Simulation summary

Within rev-vdW-DF2, dissociation of adsorbed SiCl4 into adsorbed SiCl3 and adsorbed Cl on Ni-terminated δ-Ni2Si(100), axes ordered b < a < c, at a SiCl precoverage of 3.8 nm⁻² (1.05 nm² cell) (remark: not checked against measurements) is found to have a reaction energy (each species adsorbed separately) of -1.01 eV.

Within transition-state theory on r2SCAN+rVV10, the reaction O-H* + Sn(NMe2)4 → O-Sn(NMe2)3* + HNMe2 (first ligand exchange) on hydroxylated β-Ga2O3(010) bearing 5.8 terminal and 5.8 bridging OH groups per nm² (1.37 nm² cell) (remark: this method missed its lab check on barriers; a lower path may exist; the products lie above the transition state) is found to have a log10 of the rate constant of crossing the barrier in s⁻¹ (from the adsorbed state, 100 °C) of 8.5, a log10 of the rate constant of crossing the barrier in s⁻¹ (from the adsorbed state, 200 °C) of 9.4, a log10 of the rate constant of crossing the barrier in s⁻¹ (from the adsorbed state, 300 °C) of 10.0 and a log10 of the rate constant of crossing the barrier in s⁻¹ (from the adsorbed state, 400 °C) of 10.4.